Computed values

[rev-vdW-DF2] reaction Ru(EtCp)(dmpd)* → Ru(CH3C(CH)CHC(CH2)CH3)(EtCp)* + H* on Ru(10-15) precovered with 11.8 H per nm², 1.69 nm² cell, dmpd: 2,4-dimethylpentadienyl: length of the breaking C-H bond in the transition state = 1.56 Å, magnitude of the imaginary vibrational wavenumber at the saddle point, slab kept rigid = 841 cm^-1, net Bader charge on the adsorbate in the activated complex = -0.11 e, ZPE correction to Ea,fwd = -0.16 eV
[rev-vdW-DF2//r2SCAN+rVV10] HfO2(-111) (monoclinic phase, bare surface), etch step *HfCl + HCl(g) → *HfCl-Cl + H (on 1 O), where Cl is shared with Hf (HCl splitting its H-Cl bond; once the site has reacted with 1 HCl), 1.31 nm² cell (remark: not checked against measurements; a higher saddle may lie on the way; a lower path may exist; the saddle covers only a later part of the step): activation energy from the initial state = 0.44 eV, ETS − E_separated reactants = -0.53 eV
[PBEsol on r2SCAN geometries] GaAs(100)-(2×2), ending in As-S pairs, recoil ejection of Ga from the surface, kick along the outward normal to the Ga atom, which has 3 Ga-As and 1 Ga-S bonds to the surface and lies 1.50 Å below the highest atom, 1.28 nm² cell at 0 K (remark: not checked against measurements): single-point removal energy of neutral Ga with no geometry optimization = 6.59 eV
[DFT (LDA)] wurtzite-structure ZnO with 25% of its cation sites occupied by Be, (0001) film at +3% biaxial strain, one quasi-random Zn36Be12O48 cell, uniform polarization reversal through the layered hexagonal structure (remark: not checked against measurements): energy barrier to polarisation reversal, ΔEb = 172.5 meV per formula unit, ΔE(reversed − initial), same dopant site occupancy = -2.4 meV per formula unit, Psp (half the switching charge along c) = 83.1 μC cm⁻²
[LAK on r2SCAN geometries] gallium zinc oxide (amorphous, 2 Ga per 1 Zn), Zn atom (bonded to 4 O at 1.91 to 2.06 Å), defect-free, quenched sample 8 (remark: such values missed their lab check; a learned potential made the glass): zinc-67 quadrupolar coupling C_Q = 37.0 MHz
[DD-PBE0 on HSE06 geometries] β-Ga2O3 [C2/m], Li on Ga's site next to interstitial H, charge 0, spin 1/2, on the Ga site with 4 O at a mean 1.84 Å, about C1 symmetry: total spin population on the Ga atoms = -0.02 electrons, total spin population on the H atoms = 0.00 electrons, total spin population on the Li atoms = 0.00 electrons, total spin population on the O atoms = 1.02 electrons
[RPBE on r2SCAN geometries] bare anatase TiO2(101), one impact of a neutral 25 eV Ar atom, incident along the normal, aimed at a point 0.1 Å from the highest Ti atom, on a line that passes 1.58 Å from O at the top and 0.10 Å from Ti 0.9 Å below the top, slab at 0 K (remark: not checked against measurements; one trajectory, not a mean): ΔE from the pre-impact slab and free projectile to the relaxed slab and everything that left it, at rest = 2.10 eV
[rev-vdW-DF2] reaction H2* → 2 H* on Si-terminated MnP-type RhSi(011) (axes b < a < c) precovered with 15.2 H per nm², 1.58 nm² cell (remark: this method missed its lab check on clean surfaces' barriers): activation energy from the adsorbed reactant = 0.32 eV, reverse activation barrier from the separately adsorbed products = 0.12 eV, change in apparent activation energy relative to the clean surface, both measured from the gas phase = 0.10 eV
[DFT-r2SCAN] In-Ga-Zn oxide (amorphous, 1:3:6 metal atomic ratio), Zn atom (bonded to 4 O; to 5 O without the defect; 2.14 Å from the defect) at an O vacancy (charge +2; the missing O was bonded to 1 Ga and 3 Zn; nearest metals Ga at 2.0 Å, Zn at 2.1 Å, Zn at 2.7 Å, Zn at 2.8 Å and Ga at 3.4 Å) (remark: such values missed their lab check; a learned potential made the glass; the sign means little, as η is near 1): zinc-67 quadrupolar coupling C_Q = 36.3 MHz, EFG tensor asymmetry = 0.98
[PBEsol on r2SCAN+rVV10 geometries] zero-bias MIM junction of FE HfO2(001) (Pca2_1) with Mo(110) on both sides, 8 cation planes thick, bcc Mo strained to fit the film, abrupt single-domain model, polarization counted from cubic fluorite, with 1/2 N added for each outermost cation at its top interface, polarized toward the top interface (remark: the same calculation in HSE06 missed its lab check): electron barrier Φe at the interface with negative bound polarization charge = 1.61 eV, Φn (P pointing toward the interface) = 1.58 eV, hole barrier Φh at the interface with negative bound polarization charge = 2.76 eV, p-type SBH (polarization into the interface) = 2.78 eV
[rev-vdW-DF2] bare CoSi2(111), ending in a Si-Co-Si trilayer, ordered monolayer of the amine C4H11N (R-NH2 → RNH2*, R = butyl), 4.1 molecules per nm², 2 per cell (remark: not every molecule is bonded to the surface): tail gauche bond count = 0 per cell, number of adsorbate–surface bonds averaged over the molecules = 0.5 per molecule, N(molecule)–Si(surface) bond length = 1.96 Å
[RPBE//rev-vdW-DF2] the reaction cyclo[C(CHO)CHCHCHCH]* → cyclo[C(CO)CHCHCHCH]* + H* on Ir(100) (remark: not checked against measurements): energy of reaction with all species adsorbed separately = -0.36 eV
[PBEsol on HSE06 geometries] hexagonal GaN, complex of cadmium substituting for gallium and tin substituting for gallium, charge +1, spin 1/2, about Cs symmetry, nucleus: Ga with 4 N at 1.92 to 1.98 Å, 5.2 Å from the atom with the most spin, mean of 2 alike (remark: the isotropic part lacks core polarization): A_iso(⁶⁹Ga) = -12.7 MHz, ⁶⁹Ga anisotropic hyperfine parameter b (A∥ = a + 2b) = 2.74 MHz
[LAK on r2SCAN geometries] indium zinc oxide (amorphous, 1 In per 2 Zn), In atom (bonded to 5 O; 3.58 Å from the defect) at an O vacancy holding one H (charge -1; as H on metal; the missing O was bonded to 2 In and 2 Zn; nearest metals In at 1.9 Å, Zn at 2.1 Å, Zn at 2.1 Å, In at 2.2 Å and Zn at 3.5 Å) (remark: such values missed their lab check, which had only other elements; a learned potential made the glass; it may ionize in a larger cell; metals trap two of the electrons, and in HSE06 such forms are almost never as stable as charge +1; the sign means little, as η is near 1): ¹¹⁵In NMR quadrupolar coupling parameter C_Q = 171 MHz
[DFT-r2SCAN] amorphous indium gallium oxide (1:5 In:Ga) with one O replaced by F, at an O site originally bonded to Ga at 1.87 Å, Ga at 1.91 Å, Ga at 1.92 Å (remark: a learned potential made the glass; not checked against measurements; one site in one model; includes a lasting rearrangement of the glass): Fermi level, counted upwards from the conduction band minimum, at which the ion takes two electrons and parts into a neutral O vacancy and a distant ion (charge +1) = 0.44 eV
[r2SCAN+rVV10] β-PbF2 (111) facet, ligand transfer F* + AlCl(CH3)2 → Cl* + AlF(CH3)2, which hands Cl to a top Pb atom (originally bonded to 7 F), 1.35 nm² cell (remark: not checked against measurements): energy of the most stable bound state found, relative to the separated reactants = -2.52 eV
[r2SCAN+rVV10] SiO2 (amorphous, surface OH: 4.1 nm⁻²), band of the Si-O stretch of OH bonded to Si (mixed with the bend of OH bonded to Si; the highest in wavenumber of 3 such; one mode per cell) at the reacting site after the step O-SiHCl2* + H2O → O-SiHCl(OH)* + HCl (earlier: SiHCl3 binds at O-H and loses Cl as HCl), 1.5 nm² cell (remark: such values missed their lab check in r2SCAN+rVV10; one small patch, and a learned potential made the glass; the product may have lower forms): ω_harm = 1024 cm^-1
[DFT-r2SCAN] indium gallium oxide (amorphous, 2 In per 1 Ga), O atom (bonded to 4 In; to 4 In and 1 Ga without the defect; 2.68 Å from the defect) at an O vacancy holding two H (charge +2; as one H on metal and a hydroxyl; the missing O was bonded to 1 In and 2 Ga; nearest metals Ga at 2.0 Å, Ga at 2.1 Å, In at 2.4 Å, In at 3.0 Å and Ga at 3.7 Å) (remark: such values missed their lab check; a learned potential made the glass; the sign means little, as η is near 1): ¹⁷O QCC (C_Q) = -1.28 MHz, EFG tensor asymmetry = 0.93
[harmonic transition-state theory on r2SCAN+rVV10//rev-vdW-DF2] the reaction MoCp(CO)2(NO)* + O* → Mo(CO)2(NO)* + cyclo[CH(O)CHCHCHCH]* on Mo(321) precovered with 10.8 O per nm², 1.67 nm² cell (remark: the same calculation in rev-vdW-DF2 missed its lab check on clean surfaces' barriers; the surface itself rearranges; the layer rearranges into a higher form than its reference, and a lower one may exist; only an estimate, as no saddle converged; may be too fast, as any rise to the separated fragments isn't counted): log10(kf/s⁻¹) at 200 °C, per site at unit coverages = -49.2, log10(kf/s⁻¹) at 300 °C, per site at unit coverages = -38.2, log10(kf/s⁻¹) at 400 °C, per site at unit coverages = -30.5
[DFT-PBEsol] β-Si3N4, arsenic substituting for silicon, charge -3, As relaxed off the site, like an interstitial beside a vacancy: d(As–N) for the 3rd closest N neighboring As or its starting site = 2.87 Å, stretching constant k(As–N) for the 3rd nearest N among atoms neighboring As or its starting site = 1.8 eV/Å², interatomic distance between As and the 4th nearest of the nitrogen atoms neighboring it or its starting position = 3.69 Å, As–N stretching force constant for the 4th nearest N among the neighbors of As and of its initial site = -0.3 eV/Å²
[PBEsol on HSE06 geometries] 4H-SiC [P6_3mc, #186], calcium substituting for silicon, 4H polytype, charge +1, spin 3/2, on the quasi-cubic site of Si, about Cs symmetry, nucleus: C with 4 Si at 1.87 to 1.90 Å, 2.79 Å from the atom with the most spin, mean of 3 alike (remark: a state with opposed spins is lower; the ground state is unsure): isotropic ¹³C hyperfine coupling constant = 4.01 MHz, ¹³C anisotropic hyperfine parameter b (A∥ = a + 2b) = 2.01 MHz, net spin within the atom's Voronoi cell = 0.058 electrons
[LAK on r2SCAN geometries] indium zinc oxide (amorphous, 5 In per 1 Zn), O atom (bonded to 3 In at 2.05 to 2.07 Å), defect-free, quenched sample 6 (remark: such values missed their lab check; a learned potential made the glass): ¹⁷O QCC (C_Q) = 4.67 MHz
[harmonic transition-state theory on r2SCAN+rVV10//rev-vdW-DF2] the reaction TaCl5* → TaCl4* + Cl* on Si-terminated TaSi2(10-12) precovered with 13.8 H per nm², 1.53 nm² cell (remark: the same calculation in rev-vdW-DF2 missed its lab check on clean surfaces' barriers; the surface itself rearranges; any barrier to entering the layer is left out; may be too fast, as any rise to the separated fragments isn't counted): log10 of the reactive sticking probability at 300 °C, assuming no blocking by the layer = -5.4
[DFT-r2SCAN] amorphous In-Zn oxide (In:Zn = 2:1), O atom (bonded to 4 In; 2.81 Å from the defect) at interstitial H (charge -1; as a hydroxyl; nearest metals Zn at 2.4 Å, In at 2.6 Å, In at 2.7 Å, Zn at 2.8 Å and In at 2.9 Å) (remark: such values missed their lab check; a learned potential made the glass; it may ionize in a larger cell; metals trap two of the electrons, and in HSE06 such forms are almost never as stable as charge +1; includes a lasting rearrangement of the glass): ¹⁷O QCC (C_Q) = -0.87 MHz, EFG tensor asymmetry = 0.23
[r2SCAN+rVV10] single In atom on free-standing graphene with a V_C monovacancy, 4% biaxial tensile strain, where it lands (remark: this method missed its lab check): d⊥ from the sheet mid-plane = 1.85 Å
[DFT-HSE06] interstitial Al inside the layer in free-standing monolayer 2H-WS2 (remark: the same atoms are lower as another defect; not checked against measurements): zero-charge defect formation energy, bulk fcc aluminum reservoir = 5.38 eV
[DFT-r2SCAN] In-Ga-Zn oxide (amorphous, 2:1:3 metal atomic ratio), O atom (bonded to 1 In, 1 Ga and 1 Zn; 2.97 Å from the defect) at an O vacancy holding one H (charge +1; as H on metal; the missing O was bonded to 2 In and 2 Zn; nearest metals Zn at 2.0 Å, In at 2.3 Å, In at 2.3 Å, Zn at 3.0 Å and Zn at 3.1 Å) (remark: such values missed their lab check; a learned potential made the glass): ¹⁷O QCC (C_Q) = 5.18 MHz, EFG tensor asymmetry = 0.45
[r2SCAN+rVV10] Pca2_1 HfO2:Ca with 3.12% Ca on the cation sublattice and 1.56% compensating plus 1.56% uncompensated V_O on the O sublattice, stress-free, one quasi-random Hf31CaO62 cell, single domain, axis 1 the long one and 3 along the polarization as counted from fluorite (remark: not checked against measurements): stiffness coefficient C11 = 389 GPa, stiffness coefficient C22 = 392 GPa, stiffness coefficient C33 = 387 GPa, stiffness coefficient C23 = 130 GPa, stiffness coefficient C13 = 120 GPa, stiffness coefficient C12 = 154 GPa
[rev-vdW-DF2 on r2SCAN+rVV10 geometries] one N2 molecule on free-standing monolayer 1H-MoS2 with a vacancy of one Mo and all its six S neighbours (remark: r2SCAN+rVV10 missed its lab check on the few such cases measured; the empty opening is metastable; the gas bonds to the opening on its way, and may stay there; the molecule can also react with the sheet; partly strain, at r2SCAN+rVV10's lattice constant): relative energy of the membrane-crossing TS (free gas + sheet = 0) = 0.050 eV, translocation barrier measured from the physisorption minimum = 0.172 eV
[DFT-HSE06] substitutional W on the Si site near the Si3N4 surface covered with SiO2, 1.2 Å into the amorphous SiO2 from interface 2, at a site bonded to 1 N + 3 O (remark: one site in one model; this method missed its lab check): ε_vert(+1→0) − E_VBM(a-Si3N4) = 2.81 eV, E_relax after vertical transition (+1 → 0) = 1.04 eV, ε_vert(0→+1) − E_VBM(a-Si3N4) = 0.76 eV, E_relax after vertical transition (0 → +1) = 1.01 eV, ΔQ between the relaxed geometries of charge states +1 and 0 = 2.3 amu^½ Å
[r2SCAN+rVV10] anatase TiO2 with 1 Zn for Ti and 1 interstitial Zn in 16 formula units, lowest arrangement found, stress-free, space group Pmm2, the ideal anatase cell's axes a ≤ b (remark: this method missed its lab check; functionals give different space groups; the cell is polar, so this may be a frozen ferroelectric's response): a-axis soft-mode frequency = 43 cm^-1, soft-mode frequency along the b axis = 221 cm^-1, wavenumber of the soft transverse optical phonon polarised along c = 326 cm^-1, Δε_soft/ε_ion along a = 0.53, ratio of the soft-mode dielectric strength to the ionic permittivity along b = 0.31, soft-mode fraction of the ionic dielectric tensor component ε_ion,cc = 0.18
[detailed balance with unit sticking on optB88-vdW//rev-vdW-DF2] Al(CH3CH(CH2)CH3)2Cp adsorbed on Al/Cu-terminated θ-CuAl2(101) (remark: the same calculation in rev-vdW-DF2 missed its lab check on binding energies): log10 k_des (s⁻¹) at 200 °C = 2.7, log10 k_des (s⁻¹) at 300 °C = 5.5, log10 k_des (s⁻¹) at 400 °C = 7.4